TiTaO4 (titanium tantalum oxide) (P-1) by r2SCAN+U => volume 11 Å³ per atom
intermetallic Ni2FeSn (Fm-3m), (311) slab by DFT-r2SCAN => surface energy 1.8 J/m²